Ga1 In4 N6 Sc1 in Cm was studied in PET-MAD-S 1.6 (machine-learned potential), where its lowest q = 0 optical phonon frequency ν_opt (minus sign if imaginary) equals 99.40 cm^-1.

Within GGA-PBEsol, Ni3Sn2 in Pnma (+2% biaxial strain in the (001) plane, other dimensions held) is found to have a near-Fermi-level density of states (DOS, window half-width ≈ 0.4 eV) of 0.574 states/eV per atom, a strain energy per atom of 12.39 meV per atom and an average of the two in-plane principal stresses (tension taken as positive) of 6.362 GPa.

Within GGA-PBEsol, Bi1 Hg1 Li2 in F-43m is found to have an average volume per atom of 22.1 Å³ per atom.

Within LDA, AlBN2 in Cm is found to have a formation energy from the elements of -1.29 eV/atom.

A sheet of GeSe (-2% biaxial strain in its plane) was studied in GGA-PBE, where its lowest q = 0 optical phonon frequency ν_opt (minus sign if imaginary) equals 78.21 cm^-1.

Within GGA-PBEsol, As2 Ba1 Co1 Fe1 in I-4m2 (-1% isotropic strain within the (001) plane) is found to have an average volume per atom of 18.8 Å³ per atom.

Within PET-OMat-S (machine-learned potential), HfMoSe5 in I4mm (at 3 GPa) is found to have an average volume per atom of 37.0 Å³ per atom.

Within GGA-PBE, a 2D sheet of S3 Se4 Sn2 Te1 Zr2 (remark: doubtful) is found to have a CBM depth below vacuum of 5.67 eV.